Simulation summary

formula  space group  system  functional  result  lab value
LuNa2GaS4  I-4  -  DFT-r2SCAN  volume 25.8 Å³ per atom  -
KCuO  Cmcm, No. 63  -  DFT-HSE06  lattice constant a 5.150 Å; lattice constant b 10.19 Å; lattice constant c 5.034 Å; density 2.982 g/cm³; mean distance to the nearest neighbour 2.108 Å; mean distance from K to its 2 nearest neighbours 2.681 Å  KCuO (KAgO type, I-4m2): density = 3.27 g/cm³ (directly measured density)
Bi2SSe2  R-3m, No. 166  -  rVV10  formation energy -0.43 eV per atom  -
MgNb2S6  C2/m, No. 12  lattice parameters set to MgV2S6 values  DFT-HSE06  computed band gap 1.84 eV  -
RbCl2  C2/m, No. 12  lattice parameters set to CsCl2 values  HISS  computed smallest direct gap 5.253 eV  -
HfTaN  Pmn2_1, No. 31  -  HSE12s+SOC  density of states within about 0.2 eV of the Fermi level 0.166 states/eV per atom  -
Mn3HgTe4  P1, No. 1  [010] axis strained uniaxially by +3%  DFT-PBEsol  computed band gap 0.75 eV  -
infinite-layer CaCuO2  -  [100] axis strained uniaxially by -2%  MS-PBEl  volume 12.0 Å³ per atom  -